When TiRh2 (space group #10) is calculated with WC, the density of states within about 0.4 eV of the Fermi energy is 0.707 states/eV per atom.
When CuGeF6 (space group P-1) (-0.5% biaxial strain in the (001) plane) is calculated with r²SCAN+rVV10, the largest on-site spin moment is 0.823 μ_B.